Calculated properties

| Crystal | Symmetry | Case | measured | Method | Formation energy [eV/atom] |
|---|---|---|---|---|---|
| solid hydrogen peroxide (H₂O₂) | P4₁2₁2 | - | - | DFT (r2SCAN) | -0.52 |
| KAuS₂ | P4/mbm | - | - | r2SCAN+rVV10 | -0.69 |
| SmTbMn₂O₆ | Pmn2₁ | - | - | r2SCAN+U+rVV10 | -3.05 |
| GeMoN₂S | P3m1 | - | - | r2SCAN+rVV10 | -0.55 |
| AgCdAs | Pnma | - | - | DFT (r2SCAN) | -0.03 |
| SrPt₄Ge₄ | P4₂/nmc | - | - | DFT (r2SCAN) | -0.59 |
| BaLu₂Te₄ | C2/m | - | - | r2SCAN+rVV10 | -1.70 |
| BaRu₄P₄ | Cmmm | - | - | r2SCAN+rVV10 | -0.75 |
| Ba2Ag2BeS4 | Fddd | - | - | r2SCAN+rVV10 | -1.34 |
| bismuth vanadium tetraoxide (BiVO₄) | P321 | - | - | DFT-PBE | -1.88 |
| strontium zincate (SrZnO₂) | I4̄2d | - | - | DFT-PBE | -2.00 |
| LiTaWO₆ | Immm | - | - | DFT (r2SCAN) | -2.58 |
| cotunnite-type uranous oxide | - | - | UO2 (fluorite, Fm-3m): formation enthalpy = -270 kcal/mol | r2SCAN+U | -3.57 |
| copper dichloride (CuCl₂) | C2/c | - | CuCl2 (C2/m): formation enthalpy = -51.63 kcal/mol | r2SCAN+rVV10 | -0.77 |
| Ba₃N₂(CN₂)₂ | C2/m | - | - | r2SCANh | -0.85 |
| TlAg₂PS₄ | I4̄2m | - | - | r2SCAN+rVV10 | -0.35 |
| TlBO3 | C2/c | - | - | r2SCANh | -1.63 |
| PrCo2Ge2 | I4/mmm | - | - | DFT-PBE | -0.57 |
| Zn₂HfTiN₄ | Pc | - | - | hybrid DFT (HSE06) | -0.98 |
| AuIn2 | P21/m | - | AuIn2 (Fm-3m): formation enthalpy = -18 kcal/mol (298.15 K) | DFT (r2SCAN) | -0.20 |
| Ta3ReB4 | Immm | - | - | DFT-PBE | -0.52 |
| BaMgAs | I4/mmm | - | - | DFT (r2SCAN) | -0.95 |
| KLiUF₈ | I4̄ | - | - | hybrid DFT (HSE06) | -3.30 |
| NaLiGeO₃ | Cc | - | - | DFT-PBE | -1.83 |
| Cs₂TaI₇ | Fm3̄m | - | - | r2SCAN+rVV10 | -0.87 |
| KPtAs | P6₃/mmc | nonmagnetic calculation | - | DFT (r2SCAN) | -0.52 |
| Lu2MnCrO7 | C2 | - | - | r2SCAN+U | -2.84 |
| CaVO₂ | R3̄m | - | - | DFT (r2SCAN) | -2.72 |
| RuPS | P2₁/c | - | - | DFT (r2SCAN) | -0.78 |
| Co₅Mn₃Te₈ | P4̄m2 | - | - | DFT (r2SCAN) | -0.20 |
| SiHF3 | Cmm2 | - | - | optB86b-vdW | -2.39 |
| Cu₂CdO₂ | C2/c | - | - | DFT (r2SCAN) | -0.72 |